Calculated properties

| compound | case | theory | remark | min. E_seg, E(most stable segregation site) − E(most stable site in bulk W) [eV] |
|---|---|---|---|---|
| hydrogen-containing Σ = 7 (321)[-111] symmetrical tilt boundary in body-centred cubic W | GB solute coverage = 1.06 atoms nm⁻² | DFT-PBEsol | the same calculation in r2SCAN missed its lab check | -1.02 |